Simulation summary

We ran r2SCAN on a (110) slab of W6Ag (roughly 8 Å in thickness, corresponding to a {521} face of the cubic parent) and found that its electronic density of states near the Fermi level (within about 0.2 eV) is 0.763 states/eV per atom. We ran r2SCAN on the (11-20) hexagonal ordered PdIn0.5Ga0.5 surface in P6_3/mmc (thickness t = 8.3 Å) and found that its electronic density of states near the Fermi level (within about 0.2 eV) is 0.399 states/eV per atom. When the (001) monoclinic Ta2V2C3 surface in C2/m (thickness t = 10.0 Å) is calculated with r2SCAN, the electronic density of states near the Fermi level (within about 0.2 eV) is 0.490 states/eV per atom. When the (100) orthorhombic Co2Pd2Ni3 surface in Imm2 (thickness t = 6.4 Å) is calculated with r2SCAN, the electronic density of states near the Fermi level (within about 0.2 eV) is 0.946 states/eV per atom, the spin polarization near the Fermi level is -65.78 % and the maximum spin magnetic moment on a single atom is 2.273 μB. We ran r2SCAN on the (110) cubic HfZrMoIr surface in F-43m (thickness t = 6.9 Å) and found that its electronic density of states near the Fermi level (within about 0.2 eV) is 1.090 states/eV per atom. We ran optB86b-vdW on the (110) tetragonal Au2GaSb surface in I-42d (thickness t = 11.2 Å) and found that its electronic density of states near the Fermi level (within about 0.2 eV) is 0.400 states/eV per atom. When the (100) monoclinic Sc5AsSe5 surface in C2/m (thickness t = 17.1 Å) is calculated with r2SCAN, the electronic density of states near the Fermi level (within about 0.2 eV) is 0.428 states/eV per atom. We ran LDA on the (100) tetragonal CaTiIr2Ge surface in I-4m2 (thickness t = 4.0 Å) and found that its electronic density of states near the Fermi level (within about 0.2 eV) is 0.941 states/eV per atom. When the (110) monoclinic BaCaZn surface in C2/m (thickness t = 8.5 Å) is calculated with r2SCAN, the electronic density of states near the Fermi level (within about 0.2 eV) is 0.905 states/eV per atom. We ran HSE03 on the (100) tetragonal Ni3Si surface in I4/mmm (thickness t = 8.7 Å) and found that its electronic density of states near the Fermi level (within about 0.2 eV) is 0.683 states/eV per atom. We ran rev-vdW-DF2 on tetragonal Rh2Pt in I4/mmm and found that its electronic density of states near the Fermi level (within about 0.2 eV) is 1.560 states/eV per atom and its Fermi-surface average of vF is 4.306 10⁵ m/s. When monoclinic Mo5Ag in C2/m is calculated with BEEF-vdW, the electronic density of states near the Fermi level (within about 0.2 eV) is 0.658 states/eV per atom. When the (001) surface of CrP4 in C2/c (10.6 Å film) is calculated with PBEsol, the electronic density of states near the Fermi level (within about 0.2 eV) is 0.348 states/eV per atom, the spin polarization near the Fermi level is 14.35 % and the maximum spin magnetic moment on a single atom is 1.172 μB. When the (110) orthorhombic VSnS4 surface in Imma (thickness t = 7.4 Å) is calculated with r2SCAN+rVV10, the electronic density of states near the Fermi level (within about 0.2 eV) is 0.213 states/eV per atom and the maximum spin magnetic moment on a single atom is 1.587 μB. We ran r2SCAN on the (001) monoclinic Ti6CoCu5 surface in C2/m (thickness t = 6.3 Å) and found that its electronic density of states near the Fermi level (within about 0.2 eV) is 0.931 states/eV per atom, its spin polarization near the Fermi level is 30.27 % and its maximum spin magnetic moment on a single atom is 1.484 μB. We ran SCAN+rVV10 on RuPtNi2Al4 in P4mm and found that its electronic density of states near the Fermi level (within about 0.2 eV) is 0.371 states/eV per atom. When the (100) monoclinic CoPt3Ni2 surface in C2/m (thickness t = 12.9 Å) is calculated with PBEsol, the electronic density of states near the Fermi level (within about 0.2 eV) is 1.366 states/eV per atom, the spin polarization near the Fermi level is -60.95 % and the maximum spin magnetic moment on a single atom is 1.968 μB. We ran LDA on monoclinic Sc2FeSi2 in C2/m and found that its electronic density of states near the Fermi level (within about 0.2 eV) is 0.675 states/eV per atom. We ran r2SCAN on the (10-11) surface of Mo2Al in P-3m1 (11.0 Å film) and found that its electronic density of states near the Fermi level (within about 0.2 eV) is 0.535 states/eV per atom. When the (100) tetragonal Pd4Au3Al surface in I4/mmm (thickness t = 4.1 Å) is calculated with PBEsol (remark: doubtful), the electronic density of states near the Fermi level (within about 0.2 eV) is 0.324 states/eV per atom. When the (101) tetragonal ScTi2Ga4 surface in I4/mmm (thickness t = 16.6 Å) is calculated with HISS, the electronic density of states near the Fermi level (within about 0.2 eV) is 0.494 states/eV per atom. When the (100) surface of CeRh2Ge2 in I4/mmm (4.1 Å film) is calculated with HSE06, the electronic density of states near the Fermi level (within about 0.2 eV) is 0.581 states/eV per atom. We ran PBEsol on the (010) monoclinic Rh5Cu surface in C2/m (thickness t = 3.8 Å) and found that its electronic density of states near the Fermi level (within about 0.2 eV) is 2.079 states/eV per atom. We ran SOGGA on the (110) surface of Ta3VW2 in P4/mmm (9.0 Å film) and found that its electronic density of states near the Fermi level (within about 0.2 eV) is 1.085 states/eV per atom.